W4AlC3 (P63/mmc)
functional: DFT-PBE
formation energy: 0.14 eV atom⁻¹

cubic indium oxide In3O4 (#227)
functional: DFT-r2SCAN
formation energy: -1.65 eV atom⁻¹

Au2PbHfO4 (P-3m1)
functional: MACE-MPA-0 (machine-learned potential)
formation energy: -1.43 eV atom⁻¹

tetragonal copper indium tin antimonide Cu9InSnSb (#99)
functional: MACE-MPA-0 (machine-learned potential)
formation energy: 0.05 eV atom⁻¹

monoclinic Fe3CoNi8 intermetallic (#10)
functional: DFT-r2SCAN
remark: doubtful: it includes the strain energy of another functional's geometry
formation energy: -0.10 eV atom⁻¹

orthorhombic barium copper vanadium oxide Ba2Cu2VO5 (#65)
functional: PBE+U
formation energy: -1.99 eV atom⁻¹

trigonal TaSiC2 (#156), P3m1 ordered phase, 25% dissimilar pairs
functional: DFT-PBEsol
formation energy: 0.02 eV atom⁻¹

rhombohedral ordered MgS0.5Se0.5 (#166)
functional: DFT-PBEsol
remark: doubtful: it includes the strain energy of another functional's geometry
formation energy: -1.42 eV atom⁻¹